DFT results

| Crystal | System | Functional | Remark | Quadrupole coupling C_Q of ¹⁷O [MHz] |
|---|---|---|---|---|
| amorphous In-Ga-Zn oxide (In:Ga:Zn = 3:1:1) | O atom (bonded to 3 In; to 4 In without the defect; 3.51 Å from the defect) at an O vacancy with one H 2.7 Å away (charge -1; as H on metal; the missing O was bonded to 2 In and 1 Ga; the metals nearest to the vacant site are In at 1.5 Å, Ga at 1.7 Å, In at 2.9 Å, Zn at 3.2 Å and In at 3.3 Å) | HSE06 on r2SCAN geometries | such values missed their lab check; a learned potential made the glass; metals trap two of the electrons, and in HSE06 such forms are almost never as stable as charge +1; includes a lasting rearrangement of the glass | 4.03 |
| amorphous Ga-Zn oxide (Ga:Zn = 2:1) | O atom (bonded to 3 Ga and 1 Zn; 3.02 Å from the defect) at an O vacancy (charge 0; the missing O was bonded to 3 Ga; nearest metals Ga at 1.5 Å, Ga at 1.9 Å, Ga at 2.2 Å, Ga at 3.1 Å and Zn at 3.4 Å) | HSE06 on r2SCAN geometries | such values missed their lab check; a learned potential made the glass; includes a lasting rearrangement of the glass | -2.16 |